Simulation summary

1. bare Ir(111) slab, F atom (bonded to Ir of the surface; one of 2 alike) of reacted F2 (split into 2 × F (on Ir)), 0.98 nm⁻² coverage: r2SCAN on r2SCAN+rVV10 geometries (remark: other products may be lower) Bader atomic charge q(F) in the electronic ground state -0.56 e, Bader atomic charge q(F) in the core-hole final state, hole charge counted 0.01 e, ΔN<sub>Bader</sub> of the adsorbate (core-hole state minus ground state, overestimates charge transfer) 0.47